Simulation summary

the reaction ScCp2Cl* + AlCl3* → ScCp2* + AlCl4* on Al/Sc-terminated Al3Sc(111) by rev-vdW-DF2 (remark: this method missed its lab check; further bonds break past the saddle; the top lies below the separated reactants or products) -> activation barrier from the separately adsorbed reactants 0.46 eV